r2SCAN predicts that the Σ9 (114)[1-10] symmetric tilt grain boundary in fcc Cu (uniaxial tensile strain along the GB normal, no Poisson contraction, 0 K, 54-site bicrystal, narrowest width 2.5 Å, GB separation 12 Å, cutoff energy 450 eV) (remark: not checked against measurements; a lower structure of the boundary may exist; the cell's two boundaries interact; a rearranged structure's, as its atoms slid first; usually a few % past an instability) has an ideal tensile strength (the highest normal stress) of 15.6 GPa. RPBE gives HfO2 (No. 29) (polar o-phase (b < c < a setting), uniaxial tensile stress along [010], lateral stresses relaxed) (remark: the same calculation in r2SCAN missed its lab check) an ideal tensile strength (first peak of the true stress) of 34.2 GPa. RPBE gives FeAl (Pm-3m) (in tension along [110], other stresses relaxed) (remark: the same calculation in r2SCAN missed its lab check; in r2SCAN an instability sets in before the peak) an ideal tensile strength (first peak of the true stress) of 33.2 GPa. r2SCAN predicts that RuSi (Pm-3m) (in tension along [221], other stresses relaxed) (remark: this method missed its lab check; in r2SCAN an instability sets in before the peak) has an ideal tensile strength (first peak of the true stress) of 22.7 GPa and a ratio of the ideal strength to the Young's modulus of 0.103. HSE06 on r2SCAN geometries gives an ordered alloy with Cd substituting for 1 of 8 In atoms in InP (No. 216) (charge-neutral In7CdP8 cell with F-43m symmetry, under [111] uniaxial tensile stress, remaining stresses zero) (remark: not checked against measurements; a rough estimate, from a coarse k-mesh; earlier instabilities weren't tested) an ideal tensile strength (estimated at r2SCAN's peak strain) of 12.7 GPa. PBEsol predicts that ZrN (No. 225) (stretched along [100] with all other stress components relaxed to a constant 8 GPa hydrostatic pressure, stress and strain in excess of their hydrostatic values) (remark: not checked against measurements; in r2SCAN an instability sets in before the peak) has an ideal tensile strength (first peak of the true stress) of 37.7 GPa and an engineering tensile strain at the peak stress of 12.5 %. r2SCAN predicts that GaSb (No. 216) ([110] tensile deformation with full transverse and shear relaxation) (remark: this method missed its lab check) has an ideal tensile strength (first peak of the true stress) of 9.41 GPa and a ratio of the ideal strength to the Young's modulus of 0.106. PBEsol gives TaC (No. 225) ([111] tensile deformation with full transverse and shear relaxation) (remark: the same calculation in r2SCAN missed its lab check; in r2SCAN an instability sets in before the peak) an ideal tensile strength (first peak of the true stress) of 85.1 GPa. PBEsol predicts that an ordered alloy with V on 1 of 16 Ru sites in Ru (P63/mmc) (neutral Ru15V cell of symmetry P-6m2, in tension along [0001], other stresses relaxed) (remark: not checked against measurements; earlier instabilities weren't tested; the pure host has one before its peak) has an ideal tensile strength (first peak of the true stress) of 44.3 GPa, an engineering tensile strain at the peak stress of 11.2 % and a change in the ideal tensile strength from the pure host's of -7.0 %. RPBE predicts that TaAl3 (No. 139) (tI8 D0₂₂, stretched along [111] under uniaxial stress) (remark: the same calculation in r2SCAN missed its lab check; in r2SCAN an instability sets in before the peak) has an ideal tensile strength (first peak of the true stress) of 19.4 GPa. PBEsol gives a perfect crystal of C11b MoSi2 (pulled normal to (112) at 0 K with the lateral lattice held and no shear, in its smallest cell, which allows no slip) (remark: not checked against measurements) an ideal tensile strength (the highest normal stress) of 36.5 GPa. RPBE gives SrF2 (No. 225) (C1 (fluorite) structure, fully relaxed tensile deformation in the [110] direction) (remark: the same calculation in r2SCAN missed its lab check; in r2SCAN an instability sets in before the peak) an ideal tensile strength (first peak of the true stress) of 7.03 GPa. RPBE gives Pd (No. 225) ([100] tensile deformation with full transverse and shear relaxation) (remark: the same calculation in r2SCAN missed its lab check; in r2SCAN an instability sets in before the peak) an ideal tensile strength (first peak of the true stress) of 20.4 GPa. RPBE predicts that an ordered alloy with Pd on 1 of 16 W sites in W (Im-3m) (neutral W15Pd cell of symmetry Pm-3m, in tension along [100], other stresses relaxed) (remark: not checked against measurements; earlier instabilities weren't tested) has an ideal tensile strength (first peak of the true stress) of 20.4 GPa, an engineering tensile strain at the peak stress of 15 % and a change in the ideal tensile strength from the pure host's of -25.5 %. PBEsol predicts that BAs (No. 216) ([221] tensile deformation with full transverse and shear relaxation) (remark: the same calculation in r2SCAN missed its lab check) has an ideal tensile strength (first peak of the true stress) of 30.1 GPa. PBEsol gives CdSe (No. 186) (wurtzite-type, stretched along [0001] with transverse and shear stresses relaxed to zero) (remark: the same calculation in r2SCAN missed its lab check) an ideal tensile strength (first peak of the true stress) of 8.92 GPa. r2SCAN predicts that Ti2AlN (No. 194) (Mn+1AXn (MAX) phase, pulled along [2-1-10], remaining stress components fully relaxed) (remark: this method missed its lab check; in r2SCAN an instability sets in before the peak) has an ideal tensile strength (first peak of the true stress) of 34.7 GPa and a ratio of the ideal strength to the Young's modulus of 0.114. PBEsol predicts that PtAl2 (Fm-3m) (fluorite-type structure, under a constant hydrostatic tension of 2 GPa, in tension along [111], other stresses relaxed, stress and strain counted from the hydrostatic state) (remark: not checked against measurements; in r2SCAN an instability sets in before the peak) has an ideal tensile strength (first peak of the true stress) of 15.6 GPa and an engineering tensile strain at the peak stress of 30 %. r2SCAN predicts that NaCl (No. 225) ([110] tensile deformation with full transverse and shear relaxation) (remark: this method missed its lab check; in r2SCAN an instability sets in before the peak) has an ideal tensile strength (first peak of the true stress) of 5.75 GPa and a ratio of the ideal strength to the Young's modulus of 0.142. r2SCAN gives CoAl (No. 221) ([211] tensile deformation with full transverse and shear relaxation) (remark: this method missed its lab check; run without spin, though a magnetic state lies lower at the highest stress) an ideal tensile strength (first peak of the true stress) of 27.7 GPa and a ratio of the ideal strength to the Young's modulus of 0.078. HSE06 on r2SCAN geometries gives AlP (F-43m) (in tension along [100], other stresses relaxed) (remark: the same calculation in r2SCAN missed its lab check; a rough estimate, from a coarse k-mesh; in r2SCAN an instability sets in before the peak) an ideal tensile strength (estimated at r2SCAN's peak strain) of 34.5 GPa. RPBE predicts that CeO2 (No. 225) (C1 (fluorite) structure, fully relaxed tensile deformation in the [100] direction) (remark: the same calculation in r2SCAN missed its lab check; in r2SCAN an instability sets in before the peak) has an ideal tensile strength (first peak of the true stress) of 63.7 GPa. RPBE gives BP (F-43m) (in tension along [111], other stresses relaxed) (remark: the same calculation in r2SCAN missed its lab check) an ideal tensile strength (first peak of the true stress) of 33.2 GPa.